First-principles data

Formula & Symmetry & System & Functional & Remark & Result \\
\hline
PtAl2 & Fm-3m & fluorite-type structure, in uniaxial strain normal to (100), lateral lattice held & r²SCAN & past the first instability in r2SCAN & interatomic distance for the most elongated Al–Al neighbor pair under 45% tensile strain 4.277 angstrom; interatomic distance for the most elongated Al–Al neighbor pair under 48% tensile strain 4.365 angstrom; interatomic distance for the most elongated Al–Al neighbor pair under 51% tensile strain 4.454 angstrom; interatomic distance for the most elongated Al–Al neighbor pair under 54% tensile strain 4.542 angstrom; interatomic distance for the most elongated Al–Al neighbor pair under 57% tensile strain 4.631 angstrom \\
Al$_{3}$Sc & Pm$\bar{3}$m, no. 221 & L12 structure, in compression along [111], other stresses relaxed & r²SCAN & - & Al–Al bond length (most elongated bond, 10% compressive strain) 2.958 angstrom; Al–Al bond length (most elongated bond, 12% compressive strain) 2.979 angstrom \\